First-principles data

| Compound | Case | Theory | Remark | Minimum energy thermochemically required for the reaction at 0 K [eV] |
|---|---|---|---|---|
| gas-phase dissociative electron attachment e⁻ + CoCp(CNMe) → CoCp⁻ + CNMe | CNMe: methyl isocyanide | PBE0-D3(BJ)//ωB97X-D3(BJ) | not checked against measurements; a structure keeps a stray imaginary mode | 1.32 |
| the gas-phase dissociative ionization e⁻ + YCl3(NCMe) → YCl2(NCMe) + Cl⁺ + 2 e⁻ | NCMe: acetonitrile | ωB97M-V//ωB97X-D3(BJ) | not checked against measurements | 18.21 |
| gas-phase dissociative ionization e⁻ + Nb(NtBu)(NEt2)3 → Nb(NEt2)3⁺ (rearranged) + NtBu + 2 e⁻ | - | PBE0-D3(BJ)//ωB97X-D3(BJ) | not checked against measurements | 10.29 |
| the gas-phase dissociative ionization e⁻ + dmap → (CH3)2NCH2CHCH3⁺ (rearranged) + O + 2 e⁻ | parent molecule: 1-dimethylamino-2-propoxyl radical | PBE0-D3(BJ)//ωB97X-D3(BJ) | not checked against measurements | 8.93 |
| dissociative electron capture by HfF<sub>2</sub>(NH<sub>2</sub>) in the gas phase giving HfF<sub>2</sub> + NH<sub>2</sub>⁻ | - | B2GP-PLYP-D3(BJ)//ωB97X-D3(BJ) | not checked against measurements; the spin-orbit correction may lower a closed shell slightly too much | 3.77 |
| gas-phase dissociative ionization e⁻ + InCl2(NHtBu) → InCl(NHtBu)⁺ + Cl + 2 e⁻ | - | B2GP-PLYP-D3(BJ)//ωB97X-D3(BJ) | not checked against measurements | 10.74 |
| gas-phase dissociative ionization e⁻ + MoCl3(PMe3)2 → MoCl2(PMe3)2⁺ + Cl + 2 e⁻ | - | ωB97M-V//ωB97X-D3(BJ) | not checked against measurements; a ground state's spin is unsure | 9.62 |
| the gas-phase dissociative electron attachment e⁻ + TaCl3 → TaCl2⁻ + Cl | - | r²SCAN-D4//ωB97X-D3(BJ) | not checked against measurements; a ground state's spin is unsure | 3.71 |
| gas-phase DEA channel Mn(OH)<sub>2</sub> + e⁻ → Mn(OH)⁻ + OH | - | CCSD(T)//ωB97X-D3(BJ) | not checked against measurements | 3.43 |
| electron-induced heterolytic cleavage Nb(O)H₃ → NbH₃⁺ + O⁻ in the gas phase | - | ωB97M-V//ωB97X-D3(BJ) | not checked against measurements; unsure, as CCSD(T) disagrees | 14.31 |
| gas-phase ion-pair formation e⁻ + SnMe3Et → SnMe3⁻ + C2H5⁺ + e⁻ | - | ωB97M-V//ωB97X-D3(BJ) | not checked against measurements | 9.23 |
| the gas-phase dissociative electron attachment e⁻ + SnH3(SH) → SnH2(SH)⁻ + H | - | PBE0-D3(BJ)//ωB97X-D3(BJ) | not checked against measurements | 0.75 |